First-principles data

Compound & Space group & Theory & Average electron effective mass [m0] \\
\hline
ScSbTe$_3$ & #36 & r2SCAN+rVV10 & 0.30 \\